DFT results

formula  theory  remark  activation energy including any defect formation (along [310]) [eV]  activation energy including any defect formation (along [-130]) [eV]
Ta diffusion along the Rh Σ5(001) twist GB (fcc)  DFT-PBEsol  the same calculation in r2SCAN missed its lab check  2.06  2.06